| crystal | symmetry | system | theory | remark | work function [eV] |
|---|---|---|---|---|---|
| Au4Si | - | (110) film, about 8 Å thick, with Cd for the outermost Au | HSE | doubtful: this k-mesh is coarse for a metal | 3.64 |
| AuNi2La2 | Cmmm, orthorhombic | (110)-oriented surface, 11.3 Å thick layer | HSE | - | 2.59 |
| V4Cr3 | Cm | (010) surface, 7.2 Å film | BLYP | - | 3.03 |
| Ni3GeTe2 | P63/mmc, hexagonal | sheet, number of layers: 2 | r2SCAN+D3(BJ) | - | 4.36 |
| Te2As2Se | - | neutral As_Se in a sheet, periodic cell with 60 atoms | HSE | doubtful: the k-mesh, or the interpolation on it, may be too coarse | 5.38 |
| AuRuNb | Cmcm, orthorhombic | (100)-oriented surface, 4.6 Å thick layer | HSE | - | 4.30 |
| Sc3Sb2Te | C2/m, monoclinic | (010)-oriented surface, 12.3 Å thick layer | HSE | doubtful | 3.91 |
| AuPt2Ca3 | Cmmm, orthorhombic | (100)-oriented surface, 7.4 Å thick layer | AM05 | - | 2.70 |
| Mn2YbGe2 | I4/mmm, tetragonal | (100)-oriented surface, 7.8 Å thick layer | HISS | doubtful | 3.92 |
| AlGa2CuSr | I-4m2, tetragonal | (100)-oriented surface, 8.4 Å thick layer | r²SCAN | - | 3.75 |
| BiSb2GaSe6 | - | Zn_Ga in a sheet, 1 out of 4 | SOGGA | doubtful | 5.35 |
| Hf2PdCu | P4/mmm | (110) surface, 9.2 Å film | r2SCAN+SOC | - | 4.07 |
| AuCuF6 | P21/c | (010) surface, 11.0 Å film | vdW-DF2 | - | 8.98 |
| Sn3Te | P4/mmm | (110) surface, 6.1 Å film | GGA-PBEsol | - | 4.48 |
| In5AgMg4 | - | (110) film, thickness of about 9 Å, with substitution of the outermost In by Ga | HSE | - | 3.91 |
| Hf3C2 | R-3m, rhombohedral | (11-20)-oriented surface, 9.8 Å thick layer | GGA-PBEsol | - | 3.30 |
| Ag6La5Sr | - | (010) film, slab thickness ca. 8 Å, Miller indices {110} in the underlying cubic lattice, Cu substitution at the outermost Ag positions | vdW-DF-cx | - | 2.26 |
| ordered Hf0.5Ti1.5Ga | Pmc21, orthorhombic | (010)-oriented surface, 8.3 Å thick layer | HSE | - | 4.31 |
| CoFeMnTi | F-43m, cubic | (110)-oriented surface, 6.1 Å thick layer | GGA-PBEsol | doubtful | 4.61 |
| Sn5Se6 | C2/m, monoclinic | (010)-oriented surface, 12.3 Å thick layer | GGA-PBEsol | - | 4.56 |
| AgCa2 | P-62m, hexagonal | (10-10)-oriented surface, 21.2 Å thick layer | r2SCAN+SOC | - | 2.70 |
| Cu2Sb2Se5 | C2/m | sheet, 2 layers | PBEsol+D3(BJ) | - | 5.43 |
| WPd4 | I4/m | (001) surface, 3.8 Å film | r²SCAN | - | 5.02 |
| Rh6ZrSc5 | Cmmm, orthorhombic | (010)-oriented surface, 13.5 Å thick layer | r2SCAN+rVV10 | - | 4.04 |
| NbW4S10 | Cm | sheet, 2 layers | HSE06+D3(BJ) | - | 6.01 |
| V2PtNi8 | C2/m | (100) surface, 12.4 Å film | vdW-DF3-opt2 | - | 5.02 |
| ScV2B6 | P6/mmm | (10-10) surface, 13.6 Å film | HSEsol | - | 5.62 |
| Pt5B2 | C2/c | (110) surface, 9.0 Å film | HSE | - | 5.13 |
| SnAg5Mg4 | P4/mmm, tetragonal | (110)-oriented surface, 9.6 Å thick layer | HSE | - | 4.05 |
| HfSTe | - | sheet | GGA-PBEsol | doubtful | 4.97 |
| Nb6Mo5Rh | Immm | (001) surface, 6.8 Å film | HSE12 | - | 4.78 |
| K2CuNbSe4 | Fddd | (100) surface, 4.3 Å film | r²SCAN | doubtful: a missing or small moment may come from starting with too little spin, or none | 3.68 |